Simulation summary

With HSE06 (partly with r2SCAN force constants) + T-matrix and Boltzmann transport, we obtain for the F(i) defect in Ge-I (q = -1, defect density 1×10²⁰ cm⁻³, without phonon-carrier scattering) (remark: the same calculation in r2SCAN missed its lab check on dopants that give free carriers) a 300 K lattice thermal conductivity with phonon MFPs boundary-limited to 20 nm of 7.73 W m-1 K-1, a 300 K lattice thermal conductivity with phonon MFPs boundary-limited to 100 nm of 16.2 W m-1 K-1 and a 300 K lattice thermal conductivity with phonon MFPs boundary-limited to 1000 nm of 30.0 W m-1 K-1.
With r2SCAN + T-matrix and Boltzmann transport, we obtain for the Mn(Si) defect in zinc-blende Ge0.5Si0.5 (ordered structure, neutral charge state, 3 unpaired electrons) (remark: this method missed its lab check; leaves out scattering by the defect's spin or reorientation; rough, as its electronic state depends on the k-points; the real, disordered material conducts heat much less well; sensitive to a small gap between the defect's levels) a lattice thermal conductivity κL (300 K, 1e17 defects/cm³) of 125 W m-1 K-1, a lattice thermal conductivity (LTC) with 1 × 10^18 defects/cm^3 at T = 300 K of 109 W m-1 K-1, a kL (300 K, defect conc. 1e19 cm⁻³) of 70.2 W m-1 K-1 and a lattice thermal conductivity κL (300 K, 1e20 defects/cm³) of 28.7 W m-1 K-1.
Calculations on the B(N) defect in 2H-AlN (charge state -2, free-carrier scattering neglected, defect concentration 1 × 10²⁰ cm⁻³, directionally averaged) with HSE06 (partly with r2SCAN force constants) + T-matrix and Boltzmann transport (remark: the same calculation in r2SCAN missed its lab check on dopants that give free carriers; the defect's scattering is probably a little low; the change in the bonds probably reaches beyond the atoms calculated) yield a 300 K lattice thermal conductivity with phonon MFPs boundary-limited to 20 nm of 29.9 W m-1 K-1, a 300 K lattice thermal conductivity with phonon MFPs boundary-limited to 100 nm of 66.1 W m-1 K-1 and a 300 K lattice thermal conductivity with phonon MFPs boundary-limited to 1000 nm of 118 W m-1 K-1.
With r2SCAN + T-matrix and Boltzmann transport, we obtain for C on As's site in zinc-blende GaAs (F-43m) (charge -1, no free-carrier scattering, 1e20 defects/cm³) (remark: this method missed its lab check on dopants that give free carriers; the defect's scattering is probably a little low) a lattice thermal conductivity κL at 300 K including only the force-constant perturbation of the defect of 32.6 W m-1 K-1.